First-principles data

HSE03 run on TlNa2KBrCl3 (Pm) finished: mh* (harmonic average over directions) = 1.325 m0, G_Hill = 9.83 GPa, modulus of elasticity (Hill average) = 25.27 GPa, highest Γ-point phonon frequency of the simulation cell = 165.3 1/cm, enthalpy of mixing ΔH_mix from the P2/m end members KNa2TlCl4 and KNa2TlBr4 = 3.140 meV/atom, Poisson's ratio νH in the Hill approximation = 0.285
rVV10 run on BiSbTe5 (Cm) (remark: doubtful: the gap is so narrow that the bands may be inverted) finished: mh* (harmonic average over directions) = 0.272 m0
optB88-vdW run on Ge5Si (P2_1) finished: mh* (harmonic average over directions) = 0.234 m0
HLE17 run on ZnCaAsF (P4/nmm) (remark: doubtful) finished: mh* (harmonic average over directions) = 0.487 m0
SOGGA run on ZnK2Cs2As2 (R-3m) finished: mh* (harmonic average over directions) = 1.533 m0, G_Hill = 7.45 GPa, modulus of elasticity (Hill average) = 18.99 GPa, C11 = 25.25 GPa, C12 = 10.14 GPa
GLLB-SC run on ZnMgO2 (R3m), +2% biaxial strain parallel to (0001) (remark: doubtful) finished: mh* (harmonic average over directions) = 0.875 m0
DFT (r2SCAN) run on Bi3Mg4Sr2Sb (Amm2) (remark: doubtful) finished: mh* (harmonic average over directions) = 0.295 m0
TASK run on Ga2SrSe2Te2 (Cccm) finished: mh* (harmonic average over directions) = 0.649 m0
DFT (r2SCAN) run on Mg3PCl3 (Pm-3m) (remark: doubtful) finished: mh* (harmonic average over directions) = 0.704 m0
WC run on CaTeF6 (Fm-3m) finished: mh* (harmonic average over directions) = 1.270 m0
DFT-PBEsol run on Al4InAs4P (R3m) finished: mh* (harmonic average over directions) = 0.242 m0, G_Hill = 37.23 GPa, modulus of elasticity (Hill average) = 95.05 GPa, C11 = 127.4 GPa, C12 = 45.80 GPa
DFT-PBEsol run on SiTeS (I212121) finished: mh* (harmonic average over directions) = 0.623 m0, G_Hill = 14.96 GPa, modulus of elasticity (Hill average) = 36.52 GPa, highest Γ-point phonon frequency of the simulation cell = 499.8 1/cm, enthalpy of mixing ΔH_mix from the I-42d end members SiS2 and SiTe2 = 32.29 meV/atom, Poisson's ratio νH in the Hill approximation = 0.221
DFT-PBEsol run on HgNa2SiS4 (I-42m) finished: mh* (harmonic average over directions) = 1.268 m0, C11 = 49.76 GPa, C12 = 39.68 GPa, C13 = 29.24 GPa, C33 = 65.15 GPa
DFT (r2SCAN) run on Al3AgAs2Se2 (P-4m2) finished: mh* (harmonic average over directions) = 0.416 m0
DFT-PBEsol run on CsO4I (I4_1/amd) finished: mh* (harmonic average over directions) = 4.154 m0, highest Γ-point phonon frequency of the simulation cell = 841.6 1/cm
vdW-DF-cx run on NbBiO4 (C2/c) finished: mh* (harmonic average over directions) = 0.715 m0
DFT-PBEsol run on Bi2GaScS6 (Pm) finished: mh* (harmonic average over directions) = 0.619 m0, G_Hill = 16.29 GPa, modulus of elasticity (Hill average) = 42.59 GPa, highest Γ-point phonon frequency of the simulation cell = 343.4 1/cm, enthalpy of mixing ΔH_mix from the P21/m end members ScBiS3 and GaBiS3 = 22.38 meV/atom, Poisson's ratio νH in the Hill approximation = 0.307
r2SCAN+rVV10 run on LiLuPdSn (F-43m) finished: mh* (harmonic average over directions) = 0.211 m0
DFT (r2SCAN) run on Al4SrBaS4Se4 (C222) finished: mh* (harmonic average over directions) = 0.845 m0, highest Γ-point phonon frequency of the simulation cell = 484.0 1/cm, enthalpy of mixing ΔH_mix from the Cccm end members BaAl2S2Se2 and SrAl2S2Se2 = 2.509 meV/atom
TASK run on Al4GaSb5 (I-4m2) finished: mh* (harmonic average over directions) = 0.200 m0
DFT (LDA) run on AlZn3ScO6 (R3m) finished: mh* (harmonic average over directions) = 1.081 m0
hybrid DFT (HSE06) run on Li4IrO4 (C2/m) (remark: not the ground state; doubtful) finished: mh* (harmonic average over directions) = 3.022 m0
TASK run on TlAuYLi (F-43m) (remark: doubtful: the gap is so narrow that the bands may be inverted) finished: mh* (harmonic average over directions) = 0.198 m0
DFT-PBEsol run on YLiOSe (R3m) (remark: doubtful) finished: mh* (harmonic average over directions) = 0.511 m0
DFT-PBEsol run on Zn2SnK2Te4 (C2/m) finished: mh* (harmonic average over directions) = 0.485 m0, G_Hill = 12.57 GPa, modulus of elasticity (Hill average) = 31.95 GPa, Poisson's ratio νH in the Hill approximation = 0.271, longitudinal wave velocity of the polycrystalline aggregate = 2.865 km/s
TM run on NbZrO4F (P222_1) finished: mh* (harmonic average over directions) = 1.865 m0
MS1 run on NaZnP (P-6m2) finished: mh* (harmonic average over directions) = 0.268 m0
r2SCAN+D4 run on MgZn3F8 (Immm) (remark: doubtful) finished: mh* (harmonic average over directions) = 2.397 m0
DFT (r2SCAN) run on HfBa2S2Te2 (I4/mmm) finished: mh* (harmonic average over directions) = 0.344 m0
SCAN run on BaCaGe2O6 (Fm-3m) (remark: doubtful) finished: mh* (harmonic average over directions) = 0.970 m0
N12 run on NbTaSrCa3O9 (P3m1) (remark: doubtful) finished: mh* (harmonic average over directions) = 2.041 m0
DFT (r2SCAN) run on Ca2GeO4 (Pbam) finished: mh* (harmonic average over directions) = 1.972 m0